{"formula": "bare Pt(111)", "case": "full inhibitor layer of aniline (bound by aniline → aniline*), 1.67 nm² cell, 1.8 molecules per nm²", "xc": "r2SCAN+rVV10", "largest gap diameter with the least tightly bound molecule missing [Å]": 7.7, "vdW surface coverage fraction": 0.71, "largest gap diameter [Å]": 2.5, "mean molecular height above the surface, measured to the topmost atom [Å]": 2.9}
{"formula": "Cu(110) (clean surface)", "case": "full inhibitor layer of aniline (bound by aniline → C6H6N* + ½ H2), 1.08 nm² periodic slab, molecular surface concentration 3.7 nm⁻²", "xc": "r2SCAN+rVV10", "largest gap diameter with the least tightly bound molecule missing [Å]": 3.6, "vdW surface coverage fraction": 0.97, "largest gap diameter [Å]": 0.5, "mean molecular height above the surface, measured to the topmost atom [Å]": 5.0}
{"formula": "bare Ru(0001)", "case": "full inhibitor layer of benzoic acid (bound by PhCOOH → C7H5O2* + ½ H2), 1.57 nm² cell, 1.9 molecules per nm²", "xc": "r2SCAN+rVV10", "largest gap diameter with the least tightly bound molecule missing [Å]": 7.0, "vdW surface coverage fraction": 0.85, "largest gap diameter [Å]": 2.0, "mean molecular height above the surface, measured to the topmost atom [Å]": 2.7}
{"formula": "Co(0001) (clean surface)", "case": "full inhibitor layer of acetylacetone (enol) (bound by Hacac → C5H7O2* + ½ H2), 1.47 nm² periodic slab, molecular surface concentration 2.7 nm⁻²", "xc": "r2SCAN+rVV10", "largest gap diameter with the least tightly bound molecule missing [Å]": 4.4, "vdW surface coverage fraction": 0.92, "largest gap diameter [Å]": 1.2, "mean molecular height above the surface, measured to the topmost atom [Å]": 4.0}